{"compound": "a-SiO2 (4.1 OH/nm²)", "system": "intact adsorbed Hf(OMe)4, areal coverage of 0.69 per square nanometer", "method": "r2SCAN on r2SCAN+rVV10 geometries", "remark": "one small patch, and a learned potential made the glass; the surface is metastable, as it has a lower form", "ΔE_vac relative to the adsorbate-free surface [eV]": -0.39}